When WSe3Br6 (space group P-1) is calculated with HSE06, the calculated band gap E_g is 0.33 eV.
We ran HSE06 on KTl2InF6 (space group P21/c) and found that its calculated band gap E_g is 5.45 eV.
We ran r2SCAN on InIrS (space group Pmn21) and found that its calculated band gap E_g is 0.60 eV.
We ran r2SCAN on LuAuO2 (space group R-3m) and found that its calculated band gap E_g is 2.73 eV.
When double perovskite Cs2NaScBr6 is calculated with DD-r2SCANH with spin-orbit coupling, the calculated band gap E_g is 5.99 eV.
In the lab, Sb2O5 (phase not stated) shows a band gap of 3.0 eV (anodic passive film on the metal). When antimony pentoxide (space group C2/c) is calculated with HSE06, the calculated band gap E_g is 2.40 eV.
We ran r2SCAN+U+rVV10 on CsFeCl4 (space group Ama2) and found that its calculated band gap E_g is 2.80 eV.
We ran r2SCANh on Na3GaGeO5 (space group Pna21) and found that its calculated band gap E_g is 4.26 eV.